Relaxed structures from a DFT study of O on S's site at the perfect screw dislocation in ZnS (F-43m)

They can include metastable forms and reference structures, such as a clean host or a free molecule. Learned potentials proposed many of the starting structures, and made any amorphous part.

The defect in the dipole's cell (OS287Zn288, charge +1, net moment 1 μB), relaxed in r2SCAN:
576
Lattice="20.1315 -18.6379 1.9058 19.5898 18.6379 -1.9058 0 0 15.2456" pbc="T T T"
S 11.78 8.87 -0.815
Zn 27.194 9.749 -0.749
S 16.178 5.776 -0.571
S 22.788 5.861 -0.565
S 24.989 8.976 -0.605
Zn 13.976 9.642 -0.575
Zn 18.37 6.579 -0.517
S 18.377 8.91 -0.479
Zn 20.569 9.713 -0.486
S 13.987 11.971 -0.443
Zn 22.75 12.841 -0.406
S 20.558 12.042 -0.342
Zn 16.17 12.778 -0.324
S 22.699 15.169 -0.175
S 16.115 15.104 -0.074
Zn 18.296 15.912 -0.073
S 1.884 -0.377 0.182
Zn 4.064 0.429 0.227
Zn 37.184 0.36 0.271
Zn 11.911 -2.745 0.389
S 34.988 -0.443 0.366
S 8.47 -0.348 0.415
S 4.036 2.753 0.451
Zn 30.601 0.342 0.637
Zn 6.227 3.533 0.625
Zn 32.743 3.46 0.63
S 6.232 5.862 0.677
S 30.536 2.674 0.801
S 32.723 5.791 0.779
Zn 8.444 6.585 0.907
Zn 28.309 6.619 0.996
Zn 9.796 -5.758 1.133
S 28.322 -0.269 1.136
S 10.662 2.673 1.073
Zn 26.092 3.541 1.138
S 28.299 8.949 1.128
Zn 10.694 9.564 1.104
Zn 29.713 -5.927 1.153
Zn 10.636 0.347 1.16
S 12.873 5.755 1.171
S 26.099 5.863 1.18
S 7.596 -6.555 1.319
Zn 12.875 3.421 1.281
Zn 15.071 6.54 1.325
Zn 21.672 6.624 1.348
S 15.079 8.871 1.337
Zn 23.874 9.746 1.32
S 9.804 -3.428 1.367
S 17.288 2.683 1.434
S 23.9 2.763 1.364
S 19.481 5.82 1.391
S 21.678 8.952 1.409
Zn 17.271 9.674 1.431
Zn 23.888 0.447 1.514
Zn 19.475 3.491 1.451
S 23.865 12.076 1.477
Zn 28.086 -2.442 1.599
S 15.122 -0.462 1.551
S 21.724 -0.376 1.638
Zn 17.3 0.355 1.616
S 17.266 12.005 1.573
Zn 19.453 12.811 1.583
Zn 5.294 -2.661 1.65
S 19.405 15.138 1.811
Zn 21.588 15.944 1.763
S 29.851 -3.723 1.902
Zn 31.949 -2.758 1.914
S 19.63 -3.512 2
S 26.122 -3.466 1.969
Zn 15.24 -2.765 2.05
Zn 21.794 -2.693 1.955
S 5.17 -0.355 2.116
S 38.311 -0.406 2.146
Zn 0.777 0.398 2.11
Zn 19.759 -15.152 2.327
S 17.518 -6.637 2.336
S 24.135 -6.567 2.347
Zn 19.701 -5.838 2.268
S 13.074 -3.559 2.299
Zn 33.894 0.348 2.32
Zn 7.341 0.448 2.325
S 17.564 -15.949 2.375
S 19.753 -12.82 2.431
Zn 21.948 -12.027 2.444
S 21.95 -9.691 2.424
Zn 17.53 -8.966 2.443
Zn 26.339 -5.82 2.446
Zn 15.339 -12.078 2.531
Zn 24.146 -8.91 2.498
Zn 13.105 -5.872 2.549
S 31.695 -0.47 2.489
S 33.849 2.678 2.512
S 7.34 2.765 2.543
S 15.334 -9.749 2.577
S 28.586 -9.715 2.714
Zn 29.439 3.493 2.744
Zn 31.622 6.593 2.712
S 9.555 5.797 2.846
Zn 10.911 -8.913 2.863
Zn 9.546 3.463 2.938
S 29.417 5.821 2.874
S 30.866 -6.765 3.045
S 10.905 -6.581 2.991
S 27.209 2.793 3.036
S 11.79 8.83 3.039
Zn 27.157 0.498 3.093
Zn 11.775 6.506 3.071
Zn 24.985 6.647 3.104
Zn 27.194 9.749 3.061
S 11.801 -0.522 3.211
S 13.977 2.642 3.219
S 16.176 5.775 3.244
S 22.789 5.858 3.242
S 24.989 8.974 3.202
Zn 13.981 9.626 3.245
Zn 6.476 -5.781 3.259
Zn 16.171 3.441 3.325
Zn 22.779 3.534 3.273
Zn 18.369 6.579 3.296
S 18.374 8.911 3.336
Zn 20.566 9.714 3.328
Zn 33.028 -5.907 3.38
Zn 8.587 -2.618 3.429
S 25.009 -0.333 3.432
Zn 13.978 0.302 3.413
S 20.595 2.726 3.36
S 13.99 11.953 3.377
Zn 22.748 12.843 3.409
S 6.419 -3.445 3.509
S 18.428 -0.415 3.545
Zn 20.602 0.401 3.528
S 20.556 12.044 3.476
Zn 16.17 12.772 3.495
S 22.697 15.171 3.644
S 33.068 -3.585 3.745
Zn 35.216 -2.75 3.79
Zn 25.013 -2.631 3.841
S 16.154 15.097 3.771
Zn 18.324 15.915 3.754
S 22.886 -3.484 3.897
Zn 18.519 -2.732 3.886
S 16.352 -3.547 3.971
S 1.888 -0.374 3.994
Zn 4.069 0.432 4.04
Zn 37.21 0.372 4.086
S 20.871 -15.912 4.221
S 20.817 -6.602 4.191
Zn 16.406 -5.868 4.238
Zn 23.003 -5.813 4.222
Zn 11.912 -2.745 4.2
S 35.02 -0.436 4.18
S 8.469 -0.348 4.23
Zn 16.462 -15.175 4.302
Zn 23.062 -15.117 4.266
Zn 18.645 -12.058 4.343
S 18.641 -9.726 4.348
Zn 20.834 -8.936 4.322
S 4.039 2.756 4.263
S 16.447 -12.845 4.423
S 23.058 -12.785 4.354
S 25.26 -9.671 4.422
S 14.219 -6.649 4.443
S 27.481 -6.579 4.412
Zn 6.229 3.536 4.437
Zn 32.748 3.468 4.447
Zn 25.256 -12.008 4.473
Zn 14.226 -8.974 4.496
Zn 30.6 0.355 4.469
S 6.234 5.866 4.488
Zn 27.47 -8.932 4.582
S 30.538 2.683 4.615
S 32.724 5.798 4.593
S 12.018 -9.714 4.738
Zn 8.445 6.592 4.72
Zn 28.311 6.625 4.808
Zn 29.719 -6.022 4.895
Zn 9.797 -5.758 4.944
S 29.902 -3.709 4.948
S 10.662 2.673 4.889
S 28.3 8.955 4.938
Zn 10.678 9.61 4.916
S 28.322 -0.273 4.97
Zn 10.636 0.346 4.974
Zn 26.081 3.567 4.962
S 12.873 5.754 5.007
S 26.097 5.882 4.994
S 7.596 -6.555 5.13
Zn 12.876 3.42 5.103
Zn 15.073 6.537 5.143
Zn 23.877 9.743 5.13
S 9.805 -3.428 5.178
S 17.291 2.682 5.246
S 23.896 2.769 5.177
S 19.484 5.818 5.201
Zn 21.676 6.621 5.158
S 15.078 8.868 5.162
S 21.681 8.95 5.219
Zn 17.269 9.673 5.249
Zn 23.878 0.455 5.332
Zn 19.479 3.488 5.261
S 23.867 12.074 5.288
Zn 28.109 -2.48 5.361
S 15.124 -0.461 5.364
Zn 17.304 0.353 5.428
S 17.259 12.002 5.398
Zn 19.446 12.811 5.402
Zn 5.292 -2.658 5.466
S 21.718 -0.374 5.451
S 19.399 15.137 5.649
Zn 21.583 15.945 5.586
Zn 31.926 -2.784 5.678
S 19.62 -3.514 5.815
S 26.147 -3.468 5.797
Zn 21.777 -2.69 5.777
Zn 15.244 -2.765 5.862
S 5.172 -0.351 5.93
Zn 0.787 0.404 5.924
S 38.323 -0.402 5.963
Zn 19.769 -15.145 6.14
S 17.516 -6.636 6.149
Zn 19.7 -5.839 6.082
S 13.077 -3.557 6.111
Zn 33.889 0.335 6.127
Zn 7.342 0.455 6.138
S 17.574 -15.939 6.187
S 19.756 -12.814 6.243
S 21.95 -9.688 6.236
S 24.137 -6.566 6.155
Zn 15.341 -12.074 6.345
Zn 21.951 -12.023 6.257
Zn 17.531 -8.965 6.257
Zn 24.146 -8.908 6.31
Zn 26.345 -5.827 6.265
S 31.688 -0.496 6.297
S 33.849 2.67 6.322
S 15.335 -9.745 6.39
Zn 13.107 -5.87 6.361
S 7.342 2.773 6.356
S 28.581 -9.707 6.525
Zn 31.622 6.597 6.525
Zn 29.434 3.501 6.558
Zn 10.913 -8.91 6.675
S 9.554 5.814 6.66
S 29.417 5.828 6.686
S 30.825 -6.708 6.842
S 10.906 -6.578 6.803
S 27.204 2.807 6.848
Zn 9.548 3.477 6.75
Zn 27.147 0.513 6.908
Zn 11.766 6.55 6.888
Zn 24.986 6.65 6.924
S 11.765 8.885 6.863
Zn 27.195 9.75 6.873
S 11.802 -0.521 7.024
S 13.981 2.641 7.035
S 24.991 8.976 7.015
Zn 6.477 -5.78 7.07
Zn 16.174 3.441 7.137
Zn 22.78 3.535 7.09
S 16.181 5.774 7.059
S 22.791 5.859 7.055
Zn 18.373 6.577 7.107
S 18.378 8.908 7.148
Zn 13.971 9.639 7.059
Zn 20.57 9.712 7.138
Zn 33.01 -5.902 7.178
Zn 8.587 -2.615 7.241
S 25.003 -0.33 7.242
Zn 13.98 0.301 7.226
S 20.597 2.726 7.173
S 13.962 11.966 7.19
Zn 22.749 12.841 7.22
S 6.42 -3.444 7.321
Zn 20.604 0.401 7.346
S 20.558 12.041 7.287
Zn 16.146 12.776 7.311
S 18.43 -0.415 7.359
S 33.023 -3.588 7.533
S 22.7 15.169 7.458
Zn 35.178 -2.759 7.597
S 16.086 15.099 7.606
Zn 18.271 15.908 7.578
S 22.884 -3.483 7.707
Zn 18.522 -2.732 7.706
Zn 25.01 -2.627 7.657
S 16.354 -3.546 7.786
S 1.889 -0.372 7.811
Zn 4.069 0.437 7.854
Zn 37.203 0.369 7.896
S 20.878 -15.907 8.034
S 20.82 -6.601 8.003
Zn 23.008 -5.812 8.035
Zn 11.913 -2.744 8.012
S 35.013 -0.441 7.989
S 8.471 -0.345 8.041
Zn 16.461 -15.177 8.113
Zn 23.068 -15.111 8.079
Zn 20.837 -8.934 8.135
Zn 16.407 -5.867 8.051
S 4.042 2.762 8.077
S 16.448 -12.846 8.235
S 23.063 -12.779 8.166
Zn 18.646 -12.057 8.156
S 18.643 -9.725 8.161
S 25.263 -9.662 8.233
S 27.479 -6.559 8.225
Zn 25.26 -11.999 8.285
Zn 14.227 -8.972 8.309
S 14.22 -6.647 8.255
Zn 30.582 0.353 8.277
Zn 6.232 3.548 8.25
Zn 32.746 3.466 8.255
S 6.239 5.88 8.3
Zn 27.471 -8.906 8.393
S 30.537 2.685 8.421
S 32.725 5.797 8.403
Zn 8.448 6.621 8.533
S 12.019 -9.711 8.551
S 29.843 -3.59 8.565
Zn 28.31 6.624 8.623
Zn 29.697 -5.875 8.694
S 10.664 2.68 8.699
Zn 10.652 9.715 8.735
Zn 9.798 -5.757 8.755
S 28.305 -0.236 8.781
Zn 10.637 0.352 8.784
Zn 26.088 3.557 8.788
S 12.873 5.768 8.81
S 26.098 5.876 8.812
S 28.3 8.954 8.751
S 7.597 -6.554 8.941
Zn 12.875 3.432 8.911
Zn 23.878 9.745 8.942
S 9.806 -3.427 8.989
S 23.898 2.768 8.993
S 19.486 5.817 9.013
Zn 15.074 6.545 8.953
Zn 21.677 6.621 8.97
S 15.077 8.877 8.97
S 21.683 8.949 9.03
Zn 28.069 -2.454 9.124
S 17.293 2.681 9.058
Zn 19.479 3.489 9.072
Zn 17.27 9.673 9.057
S 23.869 12.074 9.099
S 15.124 -0.463 9.175
Zn 17.303 0.353 9.239
Zn 23.886 0.453 9.152
S 17.255 12.002 9.202
Zn 19.443 12.807 9.209
Zn 5.293 -2.657 9.277
S 21.724 -0.375 9.267
Zn 21.574 15.942 9.393
Zn 31.809 -2.79 9.46
S 19.389 15.133 9.451
S 19.634 -3.51 9.632
S 26.128 -3.454 9.611
Zn 21.799 -2.691 9.603
Zn 15.242 -2.766 9.673
S 5.173 -0.35 9.742
Zn 0.775 0.4 9.737
S 38.308 -0.407 9.778
Zn 19.705 -5.836 9.895
S 13.075 -3.558 9.922
Zn 33.875 0.332 9.931
Zn 7.343 0.458 9.949
S 17.574 -15.942 9.998
Zn 19.768 -15.144 9.952
S 21.957 -9.684 10.049
S 17.52 -6.635 9.961
S 24.144 -6.558 9.969
S 19.76 -12.813 10.055
Zn 21.955 -12.019 10.07
Zn 17.533 -8.964 10.069
Zn 24.154 -8.899 10.124
Zn 26.351 -5.804 10.082
S 31.676 -0.487 10.102
S 33.846 2.667 10.13
Zn 15.342 -12.074 10.156
S 15.337 -9.745 10.201
Zn 13.107 -5.87 10.173
S 7.344 2.777 10.166
S 28.581 -9.675 10.337
Zn 31.622 6.592 10.337
Zn 29.435 3.491 10.369
Zn 10.912 -8.91 10.488
S 9.557 5.823 10.466
S 29.416 5.82 10.498
S 10.906 -6.578 10.615
Zn 9.549 3.484 10.559
S 11.765 8.908 10.647
S 30.765 -6.584 10.677
Zn 27.166 0.482 10.739
S 27.21 2.784 10.674
Zn 11.765 6.57 10.686
Zn 24.985 6.651 10.736
Zn 27.195 9.75 10.686
S 11.803 -0.521 10.833
S 13.982 2.641 10.84
S 24.99 8.976 10.828
Zn 6.479 -5.78 10.881
Zn 16.174 3.442 10.947
Zn 22.777 3.537 10.901
S 16.182 5.775 10.866
S 22.789 5.86 10.868
Zn 18.374 6.577 10.917
Zn 13.971 9.659 10.864
Zn 20.571 9.711 10.948
Zn 32.976 -5.882 10.986
Zn 13.98 0.302 11.035
S 20.594 2.727 10.985
S 18.38 8.908 10.956
S 13.952 11.987 10.995
Zn 22.751 12.84 11.028
S 6.423 -3.445 11.131
Zn 8.589 -2.615 11.05
S 25.011 -0.328 11.065
S 20.56 12.04 11.093
Zn 16.143 12.774 11.114
S 18.428 -0.415 11.17
Zn 20.601 0.403 11.155
S 22.7 15.168 11.262
S 32.86 -3.577 11.364
Zn 35.052 -2.769 11.426
S 16.071 15.099 11.385
Zn 18.261 15.906 11.374
S 22.92 -3.473 11.534
Zn 18.518 -2.732 11.513
Zn 25.064 -2.624 11.507
S 16.352 -3.547 11.596
S 1.884 -0.375 11.62
Zn 4.065 0.434 11.663
Zn 37.178 0.356 11.708
S 20.876 -15.909 11.846
S 20.827 -6.597 11.816
Zn 23.014 -5.804 11.847
Zn 11.912 -2.744 11.824
S 34.981 -0.449 11.804
Zn 16.458 -15.18 11.923
Zn 23.067 -15.105 11.891
Zn 20.84 -8.932 11.946
Zn 16.406 -5.868 11.862
S 8.471 -0.345 11.85
S 4.041 2.76 11.886
S 16.448 -12.848 12.046
S 23.072 -12.771 11.978
Zn 18.646 -12.057 11.967
S 18.646 -9.725 11.972
S 25.29 -9.634 12.046
S 27.538 -6.478 12.037
Zn 25.27 -11.977 12.097
Zn 14.226 -8.975 12.12
S 14.219 -6.65 12.067
Zn 30.582 0.342 12.085
Zn 6.231 3.548 12.059
Zn 32.744 3.455 12.067
S 6.24 5.88 12.11
Zn 27.499 -8.84 12.206
S 30.534 2.669 12.235
S 32.723 5.787 12.215
Zn 8.45 6.621 12.339
S 12.018 -9.716 12.362
Zn 28.31 6.621 12.433
S 10.664 2.679 12.506
Zn 10.662 9.71 12.526
Zn 9.798 -5.757 12.567
Zn 29.742 -5.603 12.553
S 28.35 -0.398 12.56
Zn 10.637 0.351 12.593
Zn 26.084 3.56 12.593
S 12.875 5.764 12.602
S 26.097 5.877 12.623
S 28.299 8.951 12.563
Zn 12.876 3.429 12.715
S 7.597 -6.554 12.753
S 9.805 -3.427 12.801
S 23.894 2.772 12.804
S 19.485 5.818 12.825
Zn 15.073 6.546 12.758
Zn 21.675 6.622 12.782
S 15.08 8.878 12.769
S 21.681 8.95 12.842
Zn 23.877 9.745 12.754
O 29.873 -3.709 12.941
S 17.291 2.682 12.869
Zn 19.477 3.49 12.885
Zn 17.272 9.674 12.863
S 23.868 12.074 12.91
Zn 28.366 -2.65 12.967
S 15.124 -0.463 12.985
Zn 23.877 0.458 12.957
S 17.262 12.004 13.002
Zn 19.45 12.808 13.014
Zn 5.294 -2.659 13.085
S 21.717 -0.372 13.076
Zn 17.303 0.354 13.051
S 19.395 15.134 13.243
Zn 21.58 15.941 13.196
Zn 31.604 -2.924 13.307
S 19.625 -3.512 13.438
S 26.268 -3.444 13.417
Zn 21.784 -2.69 13.399
Zn 15.241 -2.766 13.484
Zn 0.769 0.395 13.546
S 5.171 -0.353 13.55
S 38.301 -0.411 13.584
Zn 19.702 -5.837 13.704
S 13.075 -3.559 13.734
Zn 33.831 0.293 13.748
S 17.563 -15.952 13.81
Zn 19.759 -15.151 13.763
S 17.518 -6.637 13.772
S 24.152 -6.557 13.781
Zn 7.341 0.453 13.759
S 19.757 -12.818 13.866
Zn 21.952 -12.022 13.879
S 21.959 -9.685 13.859
Zn 17.531 -8.967 13.879
Zn 24.157 -8.901 13.931
Zn 26.35 -5.796 13.876
S 31.63 -0.555 13.918
S 33.83 2.64 13.944
Zn 15.338 -12.08 13.967
S 15.335 -9.75 14.012
Zn 13.106 -5.872 13.984
S 7.342 2.771 13.975
S 28.587 -9.673 14.144
Zn 31.619 6.589 14.146
Zn 29.434 3.485 14.177
Zn 10.911 -8.912 14.298
S 9.556 5.811 14.273
S 29.415 5.814 14.308
S 10.905 -6.58 14.426
Zn 9.547 3.474 14.368
S 30.797 -6.588 14.473
Zn 27.176 0.444 14.472
S 27.214 2.754 14.456
Zn 11.77 6.538 14.485
Zn 24.984 6.65 14.547
S 11.802 -0.522 14.643
S 13.979 2.641 14.648
Zn 6.478 -5.781 14.692
Zn 22.776 3.537 14.714
Zn 32.997 -5.88 14.827
Zn 13.978 0.301 14.845
S 20.593 2.728 14.798
Zn 16.171 3.443 14.757
S 6.421 -3.446 14.941
Zn 8.588 -2.617 14.862
S 25.013 -0.337 14.856
S 18.427 -0.415 14.982
Zn 20.6 0.404 14.967
S 32.898 -3.56 15.158
Zn 35.092 -2.761 15.215
Zn 25.046 -2.635 15.241
S 22.908 -3.481 15.318
Zn 18.518 -2.731 15.324
S 16.351 -3.547 15.407
S 20.822 -6.602 15.625
S 20.87 -15.915 15.656
Zn 16.442 -15.195 15.735
Zn 23.061 -15.115 15.7
Zn 16.405 -5.868 15.672
Zn 23.009 -5.81 15.653
S 23.061 -12.783 15.788
Zn 18.64 -12.064 15.777
S 18.642 -9.73 15.782
Zn 20.836 -8.937 15.754
S 16.442 -12.86 15.856
Zn 25.259 -12.001 15.908
S 25.269 -9.662 15.859
Zn 14.224 -8.976 15.93
S 14.218 -6.651 15.877
S 27.495 -6.554 15.854
Zn 27.478 -8.908 16.022
S 12.017 -9.718 16.173
